Ni$_{2}$Sb(0001) in P-3m1, ISPIN = 1 by DFT-r2SCAN => surface energy 0.14 J/m²
Nb$_{9}$C$_{8}$ in P6$_{3}$/mcm by DFT-r2SCAN => net moment 0.00 μB per atom
zirconium monochloride in R-3m by r²SCAN+rVV10 => shear modulus 17.7 GPa, Young's modulus 46.8 GPa
HfRhAs in P63mc, (10-10) surface by DFT-r2SCAN => work function 4.52 eV
TiTa3S6 in Cmcm, (001) surface by r²SCAN+rVV10 => work function 3.06 eV
Li2AgAs in F-43m by r²SCAN+rVV10 => bulk modulus 61 GPa
lanthanum borate in C2/c by DFT-r2SCAN => density 5.21 g/cm³, energy above competing phases 32 meV/atom, cohesive energy 7.02 eV/atom [experimental value: LaBO3 (high-temperature monoclinic, P21/m): density 5.06 g/cm³ (directly measured density)]
Sn$_{32}$PbS$_{7}$F$_{48}$ in R3 by optB86b-vdW => net moment 0.00 μB per atom
NiPt3 in R-3m by DFT-r2SCAN => bulk modulus 244 GPa
Cs$_{6}$Sb$_{2}$Se$_{7}$ in P2$_{1}$ by HSE06+D3 => calculated band gap 2.08 eV
TiGeTe in P4/nmm by DFT-r2SCAN => energy of formation -0.62 eV per atom
KSiF$_{5}$ in Cm by r²SCAN+rVV10 => energy of formation -3.40 eV per atom